Task: estimate the r²SCAN+rVV10 + harmonic transition-state theory on rescaled r²SCAN geometries and vibrations result for diffusion of interstitial C in SiTi in Pnma, No. 62 (along the [010] axis of most rapid transport, exposed to CH4 and H2 at 1 bar each, treated as a dilute solid solution with no compound precipitation) (remark: not checked against measurements; reaching this path from the most stable site may cost more).
Answer: log10 of the permeability in atoms/(m s) (100 °C) -26.6, log10 of the permeability in atoms/(m s) (400 °C) -2.6 and log10 of the permeability in atoms/(m s) (800 °C) 8.9

Q: What does HISS give for Ga on the Si site in alpha-quartz O2Si in P3221, No. 154 (total magnetic moment 1 μB for q = 0 and 0 μB for q = -1) (remark: such values missed their lab check)?
A: The relaxation energy (charge 0, from the geometry of charge -1) is 1.42 eV, the Huang Rhys factor (charge 0, from the geometry of charge -1) is 35, the effective phonon energy (charge 0, along the 0/-1 configuration coordinate) is 34 meV, the relaxation energy (charge -1, from the geometry of charge 0) is 1.84 eV, the Huang Rhys factor (charge -1, from the geometry of charge 0) is 36 and the effective phonon energy (charge -1, along the 0/-1 configuration coordinate) is 45 meV.

Q: What does G0W0 from r²SCAN + r²SCAN relaxation energies give for Pb on the Hf site in HfO2 in Pca21, No. 29 (remark: spin-orbit coupling matters here, and is left out; the host's gap may be too narrow; the carriers probably lie mostly on the host's atoms; not converged with the cell's size; not checked against measurements)?
A: The transition level above valence band (0/-2) is 2.99 eV.

Task: estimate the hybrid DFT (HSE06) result for Cr in an interstitial position in c-BN (remark: a lower state may be missing; this method missed its lab check on levels).
Answer: zero phonon line (hole capture at charge 0) 3.00 eV, relaxation energy (hole capture at charge 0) 0.66 eV, mean phonon energy (hole capture at charge 0) 130 meV, lower bound on the Huang Rhys factor (hole capture at charge 0) 5.1, classical barrier to nonradiative capture (hole capture at charge 0) 2.05 eV and emission peak if radiative (hole capture at charge 0) 2.33 eV

Q: What does harmonic transition-state theory on RPBE//rev-vdW-DF2 give for the reaction Ir(cod)* + O* → Ir* + cyclo[CH(O)CH2CH2CHCHCH2CH2CH]* on Ir(211) (cod: 1,5-cyclooctadiene) (remark: a much lower path may exist; only an estimate, as no saddle converged; further bonds break past the saddle)?
A: The log10 of the forward rate constant in s⁻¹ (200 °C, per site at unit coverages) is -22.6, the log10 of the forward rate constant in s⁻¹ (300 °C, per site at unit coverages) is -16.4, the log10 of the forward rate constant in s⁻¹ (400 °C, per site at unit coverages) is -12.0 and the log10 of the backward rate constant in s⁻¹ (300 °C, per site at unit coverages) is -3.6.

Q: What does HSE06 on r²SCAN geometries give for an In atom (bonded to 5 O; 3.89 Å from the defect) at interstitial H (charge +1; as a hydroxyl; nearest metals In at 2.7 Å, In at 2.7 Å, In at 2.7 Å, In at 2.8 Å and In at 2.9 Å) in In2O3 in the amorphous phase (remark: such values missed their lab check, which had only other elements; a learned potential made the glass)?
A: The quadrupole coupling C_Q of ¹¹⁵In is 141 MHz.

Q: What does LAK on r²SCAN geometries give for an O atom (bonded to 2 Ga and 1 Zn; 3.68 Å from the defect) at an O vacancy holding two H (charge +2; as one H on metal and a hydroxyl; the missing O was bonded to 2 In and 1 Ga; nearest metals Ga at 1.7 Å, In at 2.0 Å, In at 2.4 Å, Ga at 3.3 Å and Zn at 3.8 Å) in low-density a-InGaZnO4 (ρ = 4.75 g/cm³) (remark: such values missed their lab check; a learned potential made the glass)?
A: The quadrupole coupling C_Q of ¹⁷O is 4.73 MHz.

Task: estimate the a collision-limit estimate on ωB97M(2)//PBE0-D3(BJ) result for the gas-phase reaction RhCp(CO)(PEt3) → RhCp(CO) + PEt3 (remark: not checked against measurements; a ground state's spin is unsure).
Answer: log10 of an upper bound on the high-pressure rate constant in s⁻¹ (200 °C) -10.8, log10 of an upper bound on the high-pressure rate constant in s⁻¹ (300 °C) -5.4 and log10 of an upper bound on the high-pressure rate constant in s⁻¹ (400 °C) -1.6

Q: What does hybrid DFT (HSE06) give for Zn and Zr co-doped wurtzite GaN (12.5% and 12.5% of cation sites, respectively) (zero pressure, one Ga36Zn6Zr6N48 SQS) (remark: the same calculation in r2SCAN+rVV10 missed its lab check)?
A: The optical permittivity perpendicular to c is 5.49 and the optical permittivity along c is 5.68.

Q: What does harmonic transition-state theory on r²SCAN+rVV10//rev-vdW-DF2 give for the reaction CH3C(O)CC(CH2)O* + O* → CH3C(O)CC(CH)O* + OH* on Mo(110) (remark: the same calculation in rev-vdW-DF2 missed its lab check on barriers)?
A: The log10 of the forward rate constant in s⁻¹ (200 °C, per site at unit coverages) is -2.3, the log10 of the forward rate constant in s⁻¹ (300 °C, per site at unit coverages) is 0.3, the log10 of the forward rate constant in s⁻¹ (400 °C, per site at unit coverages) is 2.2 and the log10 of the backward rate constant in s⁻¹ (300 °C, per site at unit coverages) is 7.2.

Q: What does ωB97X-D3(BJ) give for gaseous BMe2(OH) (name: hydroxydimethylborane)?
A: The Hirshfeld charge on the B atom is 0.22 e, the Hirshfeld charge on each methyl ligand is -0.07 e and the Hirshfeld charge on the hydroxo ligand is -0.08 e.

Q: What does PBEsol on r²SCAN+rVV10 geometries give for anatase TiO2 with 1 Be for Ti and 1 interstitial Be in 16 formula units (lowest arrangement found, stress-free, space group P1, the ideal anatase cell's axes a ≤ b) (remark: this method missed its lab check)?
A: The optical permittivity along a is 6.12, the optical permittivity along b is 6.51 and the optical permittivity along c is 5.90.

Q: What does HSE06 ΔSCF on r²SCAN geometries give for Si on C's site next to a vacancy of C in C in Fd-3m (charge -2, atom: C with 3 C at 1.51 to 1.55 Å and 1 Si at 1.96 Å, 2.0 Å from the defect) (remark: such values missed their lab check)?
A: The core-level C 1s binding-energy shift (relative to the perfect crystal) is -3.51 eV.

Q: What does HSE06 (relaxed in HSE06) give for missing oxygen atom in amorphous In-Ga-Zn oxide with In, Ga and Zn in the atomic ratio 1:1:2 (Fermi energy at EC, chemical potential set by ½O2) (remark: a learned potential made the glass; not checked against measurements)?
A: The standard deviation over sites of the formation energy (charge +2) is 0.55 eV.

Task: estimate the r²SCAN+rVV10 result for the reaction SiH3(g) + H* → SiH4(g) (abstraction by a radical) at a surface Si atom on hydrogen-passivated silicon (111) surface (simulation cell of area 1.15 nm²).
Answer: change in the cell's outward dipole (after the step, with any gaseous product gone, from the surface before the step) -0.01 e Å

Q: What does a mean-field microkinetic model on rev-vdW-DF2 (worse than guessing on published processes) give for thermal ALD of ruthenium films on the (0001) surface of ruthenium by successive exposures to (η5-C5H5)Ru(CO)2(C2H5), O3 and H2 (doses: 10 Pa for 2 s then 100 Pa for 10 s then 100 Pa for 10 s, with 5 s purges) (remark: this model missed its lab check; the model has no sink for the precursor's carbon, so any that stays limits growth; no growth of Ru, with solid RuO2 favoured; that may be false, as this functional puts deposition too far uphill)?
A: The net Ru growth per cycle (100 °C) is 0.00 atoms/nm².

Task: estimate the r²SCAN+rVV10 with HSE06 band edges result for Ru in an interstitial position in InP (remark: a lower state may be missing; a charge may not be stable).
Answer: highest stable charge 2 e

Q: What does one-shot HSE06 on r²SCAN+rVV10 orbitals and geometries give for a slab model of the antipolar orthorhombic Pbca ZrO2 (001) surface (free-standing, 4 cation layers) (orientation given in the axes of a 10.1 × 5.3 × 5.1 Å cell, both faces clean) (remark: not checked against measurements; it may have no barrier to the lower form; only metastable; the k-mesh can miss a band edge)?
A: The electron affinity (from the bulk band edge, mean of both faces) is 2.49 eV.

Task: estimate the r²SCAN + Landauer transport result for substitutional Si on the Al site at the Σ5(310)[001] symmetric tilt grain boundary of CsCl-type RuAl (solute coverage 3.55 atoms/nm²) (remark: this method missed its lab check on pure metals' clean boundaries; may not be converged).
Answer: specific resistance added to the clean boundary's 0.21 fΩ m², specific resistance 2.60 fΩ m², mean electron reflection probability 77.3 % and Landauer conductance per area 0.2969 ×10¹⁵ S/m²

Q: What does PBEsol on r²SCAN+rVV10 geometries give for a free-standing (100) film of 6 cation layers cut from antipolar orthorhombic (Pbca) Hf0.5Zr0.5O2 (indexed on a 10.0 × 5.2 × 5.1 Å cell, Hf and Zr in alternate planes, with 1 H2O taken up on each face per 27 Å² cell) (remark: not checked against measurements; sensitive to the arrangement of H)?
A: The magnitude of the difference between its faces' vacuum levels is 0.00 eV.

Task: estimate the RPBE//PBE0-D3(BJ) result for the gas-phase reaction CH3NCHC(CH2)OH → CH2CCHNCH2 + H2O (remark: the same calculation in ωB97M-V missed its lab check on main-group barriers).
Answer: activation enthalpy at 298 K (one step) 313.9 kJ/mol

Task: estimate the CCSD(T)//ωB97X-D3(BJ) result for the gas-phase electron-impact dissociative ionization SiFBr + e⁻ → Br⁺ + SiF + 2e⁻ (remark: not checked against measurements).
Answer: thermochemical threshold energy at 0 K 15.55 eV

Task: estimate the r²SCAN+rVV10 result for wurtzite Al0.75Sc0.25N doped with Mg on 12.5% of cation sites and charge-compensated by vacancies on 4.17% of the N sites (zero pressure, one Al30Sc12Mg6N46 SQS).
Answer: effective coordination number of N 3.8 and mean bond length of N 1.938 Å

Task: estimate the ωB97M-V without VV10//ωB97X-D3(BJ) result for gaseous MoCp(NO) (name: (cyclopentadienyl)(nitrosyl)molybdenum) (remark: a ground state's spin is unsure; spin-contaminated).
Answer: dipole moment 4.39 D

Q: What does DFT (r2SCAN) give for crystalline InGaZnO4 (R3m) at a substitutional W doping level of 1.4×10²¹/cm³ (In-site fraction 11.1%) (crystal with Ga and Zn in separate layers, periodic array of neutral dopants, at the undoped r2SCAN lattice, a competing form, site symmetry m) (remark: not checked against measurements)?
A: The energy relative to the preferred form with site symmetry m is 0.95 eV, the mean nearest-neighbor distance of W is 2.035 Å, the shortest nearest-neighbor distance of W is 2.017 Å, the longest nearest-neighbor distance of W is 2.059 Å and the displacement of W from the lattice site is 0.02 Å.

Task: estimate the r²SCAN+rVV10 result for a surface Al atom (bonded to 6 O; 0.7 Å below the adsorbate-free surface's top heavy atom) beside reacted Cl2 (split into Cl (on O) and Cl (on Al)) on bare α-Al2O3(0001) (coverage 0.73 per nm²) (remark: other products may be lower).
Answer: shortest bond length Al-O 1.72 Å and longest bond length Al-O 2.15 Å

Task: estimate the LAK on r²SCAN geometries result for an H atom (of a hydroxyl; nearest O at 0.972 and 2.32 Å; its O has Zn at 2.01 Å (which has 4 O), Zn at 2.12 Å (4 O), In at 2.34 Å (5 O)) at interstitial H (charge -1; as a hydroxyl; nearest metals Zn at 2.4 Å, Zn at 2.6 Å, In at 2.7 Å, In at 2.7 Å and Zn at 2.8 Å) in amorphous mixed oxide of indium, gallium and zinc in the atomic proportions 2:1:3 (remark: such values missed their lab check, which had only other elements; a learned potential made the glass; it may ionize in a larger cell; metals trap two of the electrons, and in HSE06 such forms are almost never as stable as charge +1; includes a lasting rearrangement of the glass).
Answer: quadrupole coupling C_Q of ²H 0.283 MHz and field-gradient asymmetry η 0.04

Task: estimate the rev-vdW-DF2 result for Rh(acac)(CO)2 adsorbed on Rh(111) precovered with 10.2 Si per nm² (1.57 nm² cell, acac: acetylacetonate) (remark: this method missed its lab check on clean surfaces).
Answer: adsorption energy (negative if bound) -2.98 eV

Task: estimate the r²SCAN+rVV10 result for a Si dangling bond with three O back bonds near the interface of SiO2 on 4H-SiC{0001} polar faces (4.6 Å into the amorphous SiO2 from interface 1, the Si face, (0001), of 4H-SiC against SiO2, total charge 0, reaction: Si• + HF → Si-F + H) (remark: one path at one site in one model; the released atom ends up bonded, not free; an end point may not be fully relaxed; more than one step, with one saddle converged; not checked against measurements).
Answer: energy of the transition state relative to the neutral dangling bond alone and HF in the gas 0.47 eV

Task: estimate the rev-vdW-DF2 result for the (111) Rh2Si surface in Pnma, No. 62 (outer planes as cut: Rh/Rh/Si/Si at depths of 0.0/0.2/0.3/0.5 Å, axes: 5.5 × 3.9 × 7.4 Å) (remark: not checked against measurements).
Answer: surface energy (at mid-range chemical potentials) 2.6 J/m², surface energy (Si-poor limit) 2.5 J/m² and surface energy (Si-rich limit) 2.6 J/m²

Task: estimate the r²SCAN+rVV10 result for zinc-blende-type ZnO alloyed with Ca at a cation fraction of 8.33% (zero pressure, one Zn44Ca4O48 SQS).
Answer: volume per cation site 24.12 Å³

Task: estimate the PBEsol + Boltzmann transport result for the Al-terminated θ-CuAl2(001) surface with one C adatom per supercell (A = 144 Å² per surface cell) (remark: the same calculation in r2SCAN missed its lab check on pure metals).
Answer: diffuseness 1 - p of electron scattering (share of drift momentum lost, 0 if specular) 0.501, added resistivity times thickness per surface of a thick film 9.51 μΩ cm nm, diffuse-scattering cross-section per defect 47.4 Å² and rise in resistivity times thickness over the clean surface's, scaled to one defect per nm² 8.99 μΩ cm nm